Computed values

Crystal; Space group; Case; Method; Remark; Result
SrPbMgH6; P3m1; -; HSE; -; calculated band gap Eg 2.22 eV
Ge3SeTe2; P3m1, No. 156; -; GGA-PBEsol; -; bulk modulus B 46 GPa
Bi4CrTe7; C2/m, No. 12; (010)-plane biaxial strain: +1.6%; CHGNet 0.3.0 (machine-learned potential); -; "strain energy 1.039 meV/atom; average of the two in-plane principal stresses (tension taken as positive) 0.315 GPa"
Sc4BiTe3; Pmmm; -; vdW-DF3-opt1; -; average DOS within approximately ±0.2 eV of the Fermi level 0.704 states/eV per atom
Ca4MgO6Sr; C2/m, No. 12; -; HSE; -; "strong-absorption edge at α = 10 × 10⁴ cm⁻¹ 5.892 eV; power reflection coefficient at 589 nm 8.249 %; RI at 589 nm 1.806; 589 nm extinction coefficient 0.000; RI at 193 nm 2.231; 193 nm extinction coefficient 0.311"
NiIn4Ag; P4/mmm; +1.5% biaxial strain in the (001) plane; r2SCAN-L; -; average DOS within approximately ±0.2 eV of the Fermi level 0.415 states/eV per atom
Co2Al3; I4/mmm; -; GGA-PBEsol; without LO-TO splitting; top zone-centre optical mode 417 cm^-1
GaTiZnZr; I-4m2, No. 119; (001)-plane biaxial strain: -1.2%; DFT-LDA; -; cell volume per atom 15.8 Å³ per atom
Ga2AlB2N5; Imm2; -; HSE; -; calculated band gap Eg 4.21 eV
lead carbonate (PbCO3); Pmmn, No. 59; -; HSE; -; conduction-band effective mass 1.49 m0
ordered W0.5Mo0.5Co4Al; P3m1, No. 156; -; HSE; -; "average DOS within approximately ±0.4 eV of the Fermi level 0.368 states/eV per atom; spin polarization P close to the Fermi level -4.94 %; max. atomic spin moment ms 2.152 μ_B"
Hf3Zr2TiCu6; Cmm2; -; r²SCAN; -; formation enthalpy -0.13 eV/atom